DFT results

Q: What does r²SCAN give for HfC in Fm-3m (in tension along [111], other stresses relaxed) (remark: past the first instability in r2SCAN)?
A: The d(Hf–C) of the most stretched bond at tensile strain ε = 32.5% is 2.542 Å, the d(Hf–C) of the most stretched bond at tensile strain ε = 35% is 2.561 Å, the d(Hf–C) of the most stretched bond at tensile strain ε = 37.5% is 2.580 Å and the d(Hf–C) of the most stretched bond at tensile strain ε = 40% is 2.598 Å.